Simulation summary

1. intermetallic Sr2Pd (I4/mmm, tetragonal), substitutional Li impurity at the Pd site (Li_{Pd}), substituted fraction x = 1/9: GGA-PBEsol D(E) averaged from about 0.4 eV below to about 0.4 eV above E_F 0.719 states/eV per atom
2. Co2HfSi2 (cobalt hafnium silicide) (I4/mmm, tetragonal), substitutional Re impurity at the Si site (Re_{Si}), substituted fraction x = 1/10: HSE06 hybrid DFT D(E) averaged from about 0.4 eV below to about 0.4 eV above E_F 0.327 states/eV per atom
3. CoPt4Ni3Si8 (cobalt platinum nickel silicide) (Pm, monoclinic), substitutional Zn impurity at the Pt site (Zn_{Pt}) (site 1 of 4), substituted fraction x = 1/8: r2SCAN meta-GGA unit cell dimension a 5.346 Å, unit-cell parameter b 3.471 Å, c lattice constant 11.57 Å, mean dopant–neighbour distance over the 10 closest atoms 2.608 Å, relative change in volume per atom -0.061 %
4. La3P2S (P-3m1): r2SCAN meta-GGA volume per atom 27 Å^3/atom
5. Ti3MoNi4Si4 (titanium molybdenum nickel silicide) (Pm, monoclinic): GGA-PBEsol D(E) averaged from about 0.4 eV below to about 0.4 eV above E_F 0.626 states/eV per atom
6. KHSe3 (P-1, triclinic), (001) face, d_slab = 6.3 Å: GGA-PBEsol extent of the slab's atomic coordinates along the surface normal 5.344 Å, minimum nearest-neighbour distance 1.488 Å
7. CsCaBr3 (cesium calcium bromide) (Cmcm, orthorhombic), (110) face, d_slab = 12.4 Å: r2SCAN+D3(BJ) VBM depth below vacuum 6.6 eV
8. Mn2Cl2BrI (Cm, monoclinic), neutral Br-on-I antisite defect (Br_{I}), 24 atoms per supercell: rVV10 total spin moment per cell 0.000 μ_B, maximum local spin moment 4.479 μ_B
9. intermetallic Rh2Ni (Pmmn, orthorhombic): GGA-PBEsol lowest zone-centre optic mode frequency (negative when imaginary) 104.0 cm^-1
10. Ra2TeF2 (I4/mmm, tetragonal), substitutional As impurity at the Te site (As_{Te}), substituted fraction x = 1/5: PBEsol+SOC total spin moment per cell 0.985 μ_B, maximum absolute local orbital moment 0.191 μ_B
11. TlCaTeI (R3m, rhombohedral): DFT-LDA bulk elastic modulus 27 GPa
12. Y5Si3 (yttrium silicide) (Fmmm, orthorhombic), substitutional Ge impurity at the Si site (Ge_{Si}) (10-fold site), substituted fraction x = 1/12: r2SCAN meta-GGA (remark: doubtful) c lattice constant 13.58 Å